Computed values

Q: What does r2SCAN give for the (110) surface of GdFe4Al8 [I4/mmm] (ending in GdFe2 over 2 Al and, on the other side, ending in 2 Al over 2 Al and 2 Fe)?
A: The average surface energy is 1.99 J/m^2 and the azimuthally averaged mean surface stress (tensile > 0) is 0.7 N/m.

Q: What does r2SCAN+rVV10 give for C9H6O8Pb2 [P-1]?
A: The computed electronic band gap is 3.26 eV.

Q: What does r2SCAN give for the (111) surface of Ba2Ir3O9 [I23] (ending in 3 O over Ir3O6)?
A: The work function Φ is 4.85 eV.

Task: estimate the r2SCAN+rVV10 result for a CdAlSbSe(11-20) slab [R3m] (outermost layer CdAlSbSe, subsurface CdAlSbSe).
Answer: change in distance of the outermost Sb atoms from the slab midplane on relaxation 0.35 Å, change in distance of the outermost Al atoms from the slab midplane on relaxation -0.53 Å, change in distance of the outermost Se atoms from the slab midplane on relaxation 0.08 Å and change in distance of the outermost Cd atoms from the slab midplane on relaxation -0.55 Å

Q: What does r2SCAN+rVV10 give for a neutral H vacancy in C14H28Co3N6O20P4 [P-1] (site 2i at 0.25 0.17 0.82, H-rich)?
A: The defect formation enthalpy ΔHf is 1.35 eV.

Task: estimate the r2SCAN result for an Y3Co2(1 1 0) slab [Pnnm] (outermost layer Y, subsurface Y).
Answer: change in distance of the outermost Y atoms from the slab midplane on relaxation -0.05 Å

Q: What does r2SCAN give for the Cu-Si pair (Cu_i–Si_Hf) in m-HfO2?
A: The (+3/+2) CTL above the VBM is 0.37 eV, the (+2/+1) CTL above the VBM is 1.76 eV, the (+1/0) CTL above the VBM is 3.29 eV and the (0/-1) CTL above the VBM is 3.75 eV.

Q: What does r2SCAN with HSE06 band edges give for N substituting for S in CuMg2GaS4 [I-42m] (remark: further charges may be stable)?
A: The full width at half maximum of the emission band at 300 K for electron capture at charge 0 is 0.33 eV.

Q: What does r2SCAN with HSE06 band edges give for a Ti interstitial in orthorhombic CaTiO3 [Pnma] (remark: further charges may be stable; By its imaginary polar vibration the perfect crystal would distort at 0 K, and these numbers are for the undistorted form)?
A: The 0–0 transition energy for hole capture starting from charge state +3 is 3.52 eV, the Franck–Condon relaxation energy on hole trapping by the +3 charge state is 0.96 eV, the average vibrational quantum for hole capture by a center of charge +3 is 74 meV, the S (Huang–Rhys, lower bound) for h⁺ capture at q = +3 is 13.0, the classical barrier for nonradiative hole capture in charge state +3 is 1.69 eV and the emission maximum assuming radiative hole capture by a center of charge +3 is 2.55 eV.

Task: estimate the r2SCAN+rVV10 with HSE06 band edges result for Tb substituting for Ag in CsAgHfTe3 [P21/m] (optimal growth conditions for forming the defect) (remark: further charges may be stable).
Answer: E_form at the VBM (q = +2) 1.17 eV and E_form at the VBM (q = +1) 1.54 eV

Q: What does r2SCAN give for a (0001) slab of Rb2Mo3O9(SeO3) [P63] (outermost layer Se, subsurface RbO3 and, on the other side, outermost layer Rb, subsurface 3 O)?
A: The average surface energy is 0.26 J/m^2, the filled surface-state level above Ev is 0.19 eV and the azimuthally averaged mean surface stress (tensile > 0) is 0.1 N/m.

Q: What does DD-RSH-CAM give for As substituting for Mo in 2H-MoS2?
A: The (0/-1) CTL above the VBM is 0.36 eV and the (0/-1) CTL below the CBM is 1.11 eV.

Q: What does r2SCAN give for a EuGe2(0 0 1) slab [Cmmm] (outermost layer 2 Ge, subsurface Eu)?
A: The work function Φ is 4.83 eV.

Task: estimate the r2SCAN+rVV10 result for a random alloy of AgIn0.75Ga0.25Se2 [I-42d].
Answer: volume 26.8 Å³ per atom

Task: estimate the r2SCAN result for the (001) surface of Ni3Ge4 [C2/m] (ending in NiGe over Ge).
Answer: isotropic part of the surface stress tensor (positive for tension) 0.5 N/m

Q: What does r2SCAN with HSE06 band edges give for interstitial H in YAg2GaS4 [P1] (optimal growth conditions for forming the defect)?
A: The formation energy ΔEf with the Fermi level at the center of the bandgap is 1.06 eV.

Task: estimate the r2SCAN+U result for the random-alloy phase of NixCu1−xWO4 (x = 0.875) [P2/c].
Answer: mean nearest-neighbour Ni–O distance 2.06 Å and mean nearest-neighbour Cu–O distance 2.07 Å

Task: estimate the r2SCAN with HSE06 band edges result for La substituting for Ba in BaCu2GeS4 [P3121].
Answer: 0–0 transition energy for hole capture starting from charge state -1 1.72 eV, Franck–Condon relaxation energy on hole trapping by the -1 charge state 0.58 eV, average vibrational quantum for hole capture by a center of charge -1 24 meV, S (Huang–Rhys, lower bound) for h⁺ capture at q = -1 24.2, classical barrier for nonradiative hole capture in charge state -1 0.56 eV and emission maximum assuming radiative hole capture by a center of charge -1 1.14 eV

Task: estimate the r2SCAN+rVV10 with HSE06 band edges result for W substituting for Ta in TaI2Cl3 [P-1].
Answer: number of unpaired electrons per defect of charge +1 0.00, number of unpaired electrons per defect of charge 0 1 and number of unpaired electrons per defect of charge -1 2

Q: What does HSE06 give for a La2MoN4(0 1 0) slab [P21/c] (outermost layer N, subsurface La and LaN2, from the bulk band edges)?
A: The electron affinity (EA) is 1.15 eV.

Q: What does r2SCAN+U give for a ScCrO3(0 0 1) slab [Pnma] (outermost layer 2 O, subsurface O, from the bulk band edges)?
A: The ionization potential is 5.59 eV.

Q: What does HSE06 give for the random-alloy phase of MoxW1−xSe2 (x = 0.75) [P63/mmc]?
A: The computed electronic band gap Eg with SOC included is 1.40 eV, the computed direct band gap is 1.84 eV and the computed band gap bowing parameter is 0.01 eV.

Q: What does r2SCAN with HSE06 band edges give for Sb vacancy in Ba3MgSb2O9 [P63/mmc] (in the growth that favours it most)?
A: The formation energy ΔEf with the Fermi level at the center of the bandgap is 3.66 eV.

Q: What does r2SCAN give for an YCu4In(1 0 0) slab [F-43m] (outermost layer half a layer of Y, subsurface 2 Cu)?
A: The work function Φ is 3.03 eV.